Computed values

With r²SCAN+SOC, we obtain for Mo$_3$N$_2$(10$\bar{1}$1) [R$\bar{3}$c, No. 167] (4.2-Å-thick slab) a calculated energy gap of 0.0 eV.
Calculations on In$_5$AlMn$_2$Ba$_2$ [I4/mmm, No. 139] with PBEsol+SOC (remark: not the ground state) yield a calculated energy gap of 0.0 eV.
Calculations on NiCo$_2$Fe$_2$(11$\bar{2}$0) [R3m, No. 160] (7.4-Å-thick slab) with HSE12s yield a calculated energy gap of 0.0 eV.
Calculations on WMnGa$_2$O$_8$(100) [Cmmm, No. 65] (9.5-Å-thick slab) with PBEsol+DMFT yield a calculated energy gap of 0.0 eV.
With HISS, we obtain for WV$_2$Si$_6$ [C222, No. 21] a calculated energy gap of 0.0 eV.
With DFT-HSE06, we obtain for Al$_2$Cr$_3$WC$_2$ [P3m1, No. 156] a calculated energy gap of 0.0 eV.
Calculations on HfZrTa2Nb2 [Cm] with DFT-r2SCAN yield a calculated energy gap of 0.0 eV.
With DFT-HSE06, we obtain for NbTaSc$_2$Ge$_2$ [P$\bar{4}$m2, No. 115] a calculated energy gap of 0.0 eV.
Calculations on NpS [Fm$\bar{3}$m, No. 225] with HISS yield a calculated energy gap of 0.0 eV.
Calculations on a (110) film of Ag3Cu (about 8 Å thick ({100} on the underlying cubic axes), with Cd for the outermost Ag) with HSE12s yield a calculated energy gap of 0.0 eV.
Calculations on Sn$_2$Ni$_3$Sb$_2$(010) [Cm, No. 8] (10.1-Å-thick slab) with DFT-PBEsol yield a calculated energy gap of 0.0 eV.
Calculations on Zn$_4$KP$_3$(11$\bar{2}$0) [R$\bar{3}$m, No. 166] (10.0-Å-thick slab) with DFT-HSE06 yield a calculated energy gap of 1.5 eV.